Sb on C's site in 4H-SiC in P63mc (4H polytype, hexagonal (h) C site, neutral, 1 unpaired electron, 1e20 defects/cm³, averaged over directions) was studied in PBEsol (partly with r2SCAN force constants) + T-matrix and Boltzmann transport (remark: the same calculation in r2SCAN missed its lab check; leaves out scattering by the defect's spin or reorientation; from a small supercell, whose images affect the defect strongly; sensitive to a small gap between the defect's levels), where its lattice thermal conductivity at room temperature with a boundary scattering length of 20 nm equals 23.8 W m⁻¹ K⁻¹, its lattice thermal conductivity at room temperature with a boundary scattering length of 100 nm equals 49.1 W m⁻¹ K⁻¹ and its lattice thermal conductivity at room temperature with a boundary scattering length of 1000 nm equals 76.3 W m⁻¹ K⁻¹.